First-principles data

fluorine-terminated m-HfO2(-111) with a F surface density of 18.3 nm⁻², reaction Hf* + 4 F* + C2H6(g) → Hf vacancy + HfF3(C2H5)(g) + HF(g) at a top Hf atom (originally bonded to 6 F; already out on the surface, 6.3 Å from its lattice site), in a rebuilt form of the surface, 1.31 nm² cell by RPBE//r2SCAN+rVV10 (remark: r2SCAN+rVV10 missed its lab check on which materials etch; the surface has many rebuilt forms, and lower ones may exist; the surface is metastable, as it has a lower form) => overall reaction energy per atom removed 3.22 eV
(-111) surface of HfF4, reaction Hf* + 4 F* + 3 SiH4(g) → Hf vacancy + HfH3F(g) + 3 SiH3F(g) at a top Hf atom (originally bonded to 6 F), 1.78 nm² cell by ωB97M-V//r2SCAN+rVV10 (remark: r2SCAN+rVV10 missed its lab check on which materials etch) => overall reaction energy per atom removed 6.18 eV